| Crystal | Space group | Functional | Result |
|---|---|---|---|
| MgFeAs₂O₇ | P2₁/c | r²SCAN+U | electrons per atom (filled shells, Fe 3d) 6.2; band centre from the valence band top (filled shells, Fe 3d) -3.21 eV; electrons per atom (filled shells, As 4s) 0.5; band centre from the valence band top (filled shells, As 4s) -10.59 eV; electrons per atom (filled shells, As 4p) 1.2; band centre from the valence band top (filled shells, As 4p) -6.70 eV |
| MoRhP | Pnma | r²SCAN | electrons per atom (filled shells, Mo 4d) 5.4; band centre from the Fermi level (filled shells, Mo 4d) -2.90 eV; electrons per atom (filled shells, Rh 4d) 8.1; band centre from the Fermi level (filled shells, Rh 4d) -3.89 eV; electrons per atom (filled shells, P 3p) 3.4; band centre from the Fermi level (filled shells, P 3p) -5.79 eV |
| Ba₃In₂Si₄ | C2/m | r²SCAN | electrons per atom (filled shells, Si 3p) 3.4; band centre from the Fermi level (filled shells, Si 3p) -2.30 eV |
| SbSeI | Pnma | r²SCAN+rVV10 | electrons per atom (filled shells, Sb 5s) 1.9; band centre from the valence band top (filled shells, Sb 5s) -8.05 eV; electrons per atom (filled shells, Sb 5p) 2.5; electrons per atom (filled shells, Se 4p) 4.4; band centre from the valence band top (filled shells, Se 4p) -2.39 eV; electrons per atom (filled shells, I 5p) 5.3 |